DFT results

r²SCAN+rVV10 run on CoSiTe (P21/c, No. 14) finished: shear modulus = 93 GPa, Young's modulus = 224 GPa
r2SCAN run on gadolinium bismuth oxide GdBi3O6 (Ia-3, No. 206) finished: density = 8.73 g/cm³, cohesive energy = 4.61 eV/atom
rev-vdW-DF2 run on CaIrSn2 intermetallic (Cmcm, No. 63) finished: net moment = 0.00 μB per atom
r2SCAN run on yttrium silicide Y5Si3 (P63/mcm, No. 193) finished: density = 4.43 g/cm³, energy above competing phases = -54 meV/atom, cohesive energy = 5.11 eV/atom, states at Fermi level = 0.51 per eV per atom [measured: density = 4.5 g/cm³ (D8_8)]
HSE06 run on zincite (zinc oxide) finished: calculated band gap = 2.53 eV [measured: band gap = 3.3 eV (298 K)]
r2SCAN run on Co16Si15As (R3) finished: volume = 10.9 Å³ per atom
PBEsol run on titanium vanadium molybdenum nitride TiVMoN3 (R3, No. 146) finished: shear modulus = 260 GPa, Young's modulus = 625 GPa
r²SCAN+rVV10 run on ordered Na0.5Li0.5Mg2GaTe4 (P-42m, No. 111) finished: shear modulus = 11 GPa, Young's modulus = 30 GPa
r²SCAN+rVV10 run on CsAgCdS2 (Cccm), (131) surface finished: surface energy = 0.42 J/m²
r2SCAN run on ordered Zr0.5Ti0.5SnO3 (R3, No. 146) finished: shear modulus = 21 GPa, Young's modulus = 52 GPa
r2SCAN run on scandium hafnium nitride Sc2HfN3 (I4/mmm, No. 139) finished: volume = 11.4 Å³ per atom
r²SCAN+rVV10 run on (110) Cu3Ga5As2Te6 surface (I-43m, No. 217) finished: surface energy = 0.55 J/m²
r2SCAN run on zinc nitride (C2/m, No. 12) finished: net moment = 0.00 μB per atom
r²SCANh run on lead germanide PbGe51 (P1, No. 1) finished: density = 5.44 g/cm³, energy above competing phases = 62 meV/atom
r2SCAN run on Na2Ca3H2(PO4)2 (P21/c) finished: net moment = 0.00 μB per atom
r2SCAN run on (0001) InMo(PO4)3 surface (R-3, No. 148) finished: surface energy = 0.65 J/m²